Simulation summary

When an F atom (in F5W; bonded to W; 2.8 Å above the adsorbate-free surface's top heavy atom) of the adsorbed product of the step WF6 → WF5* + F* on bare monoclinic HfO2(-111) (coverage 0.76 per nm²) is calculated with r²SCAN ΔSCF on r²SCAN+rVV10 geometries (remark: its lab check passed, but had no case like this; the product may have lower forms), the F 1s BE (vs. E_vac of the adsorbate-free surface, one-point calibration to experiment) is 690.08 eV.